Within vdW-DF3-opt1, TiCu2 in P6/mmm is found to have a density of states within about 0.4 eV of the Fermi level of 0.695 states/eV per atom.
YWN3(010) surface in Ama2 (t_film = 14.5 Å) was studied in r²SCAN, where its surface energy equals 1.09 J/m².
A neutral Mo-on-S antisite (next to 2 Mo and 1 W) in a sheet of ZrWMoS6 (27-atom cell) was studied in HSE06, where its calculated gap between filled and empty levels equals 0.294 eV.
Ba incorporated on the La sublattice (Ba(La)) in SrLa2O4 in Cmcm (dopant: Ba, 25%) was studied in PBEsol, where its net spin moment of the cell equals 1 μB and its largest spin moment on one atom equals 0.183 μB.
Sc3InSi4O14 in R-3m was studied in PBEsol, where its hole mass (harmonic mean over directions) equals 1.254 m_e, its shear modulus (Hill average) equals 142.5 GPa, its Young's modulus (Hill average) equals 360.2 GPa, its highest zone-centre vibration of the computed cell equals 852.8 cm⁻¹, its Poisson's ratio (Hill average) equals 0.264 and its longitudinal speed of sound in a polycrystal equals 9.638 km/s.
CeNi2P2 in I4/mmm was studied in HSEsol (remark: doubtful: the average over energy may be far from the value at the Fermi level itself, and can even change the other way), where its density of states within about 0.4 eV of the Fermi level equals 0.502 states/eV per atom.
Cs2RuO2Cl4(100) surface in I4/mmm (t_film = 14.5 Å) was studied in PBEsol, where its electron affinity equals 5.12 eV.
Within r²SCAN, a neutral Mg-on-Si antisite defect (Mg(Si)) in MgLaCu2Si2 in C2/m (periodic cell with 24 atoms) is found to have a density of states within about 0.4 eV of the Fermi level of 0.318 states/eV per atom.